Calculated properties

- tungsten semicarbide in P-31m, No. 162, Cl at a vacancy trap on the C sublattice, symmetry-distinct C site of lowest energy, 6 Cl–W and 7 Cl–C contacts: PBEsol on rescaled r2SCAN geometries (remark: not checked against measurements; includes the vacancy's move to another kind of site) binding energy of interstitial Cl to the vacancy (positive if they attract, without zero-point energy) 0.80 eV, binding energy of interstitial Cl to the vacancy (positive if they attract, with zero-point energy from r2SCAN) 0.80 eV
- niobium metal in Im-3m, No. 229, Cl–vacancy complex, Cl in 5-fold Nb coordination: PBEsol on rescaled r2SCAN geometries (remark: not checked against measurements) binding energy of interstitial Cl to the vacancy (positive if they attract, without zero-point energy) 2.84 eV, binding energy of interstitial Cl to the vacancy (positive if they attract, with zero-point energy from r2SCAN) 2.87 eV
- tungsten mononitride in Pm-3m, No. 221, Cl at a vacancy trap on the W sublattice, Cl with 3 W and 7 N neighbors, host N shifted to off-lattice positions: r2SCAN+rVV10 on rescaled r2SCAN geometries (remark: not checked against measurements; the lowest interstitial has a host atom off its site, which may take a high barrier to reach; in the undisturbed crystal it would dissolve less, bind to vacancies much more strongly and perhaps move faster) binding energy of interstitial Cl to the vacancy (positive if they attract, without zero-point energy) 4.10 eV, binding energy of interstitial Cl to the vacancy (positive if they attract, with zero-point energy from r2SCAN) 4.11 eV
- IrO2 in P42/mnm, Cl trapped at a vacancy of Ir, Cl next to 4 O: r2SCAN+rVV10 on rescaled r2SCAN geometries (remark: not checked against measurements) binding energy of interstitial Cl to the vacancy (positive if they attract, without zero-point energy) 4.01 eV, binding energy of interstitial Cl to the vacancy (positive if they attract, with zero-point energy from r2SCAN) 4.03 eV
- tantalum hemicarbide in P-3m1, No. 164, Cl at a vacancy trap on the C sublattice, Cl in 6-fold Ta coordination: r2SCAN+rVV10 on rescaled r2SCAN geometries (remark: not checked against measurements; the lowest interstitial has a host atom off its site, which may take a high barrier to reach; in the undisturbed crystal it would dissolve less, bind to vacancies more strongly and perhaps move faster) binding energy of interstitial Cl to the vacancy (positive if they attract, without zero-point energy) 3.65 eV, binding energy of interstitial Cl to the vacancy (positive if they attract, with zero-point energy from r2SCAN) 3.65 eV
- HfB2 in P6/mmm, Cl trapped at a vacancy of Hf, Cl next to 4 B and 2 Hf: r2SCAN+rVV10 on rescaled r2SCAN geometries (remark: not checked against measurements) binding energy of interstitial Cl to the vacancy (positive if they attract, without zero-point energy) 7.73 eV, binding energy of interstitial Cl to the vacancy (positive if they attract, with zero-point energy from r2SCAN) 7.78 eV
- dimolybdenum carbide in Pbcn, No. 60, Cl at a vacancy trap on the C sublattice, Cl in 6-fold Mo coordination: RPBE on rescaled r2SCAN geometries (remark: not checked against measurements; the lowest interstitial has a host atom off its site, which may take a high barrier to reach; in the undisturbed crystal it would dissolve less, bind to vacancies more strongly and perhaps move faster) binding energy of interstitial Cl to the vacancy (positive if they attract, without zero-point energy) 1.49 eV, binding energy of interstitial Cl to the vacancy (positive if they attract, with zero-point energy from r2SCAN) 1.49 eV